Formula  Symmetry  System  Theory  Result
VO2(B)  -  +2% biaxial strain in the (100) plane  DFT (PBE)  electronic density of states near the Fermi level (within about 0.4 eV) 0.423 states/eV per atom; spin polarization P close to the Fermi level 92.10 %; highest spin moment of any atom 0.929 μ_B; energy difference ΔE with respect to the unstrained lattice 6.190 meV per atom; average in-plane stress (tensile positive) 3.651 GPa
Pt3Ni5Ge3Si5  Pm, no. 6  -  DFT (r2SCAN)  electronic density of states near the Fermi level (within about 0.4 eV) 0.284 states/eV per atom